DFT results

r²SCAN run on orthorhombic CuHf3O (space group Cmcm, no. 63) finished: formation enthalpy = -1.21 eV per atom